First-principles data

| formula | case | functional | Mo–Cl distance in the transition state, breaking bond [angstrom] | ν_imag of the transition state (magnitude, slab frozen) [cm-1] | total net Bader charge of the adsorbed species in the TS geometry [e] | zero-point energy correction to the forward activation energy [eV] |
|---|---|---|---|---|---|---|
| MoCl5(ads) → MoCl4(ads) + Cl(ads) on Mo(110) at a CO precoverage of 5.3 nm⁻² | 1.12 nm² cell | rev-vdW-DF2 | 2.82 | 9 | -1.54 | 0.00 |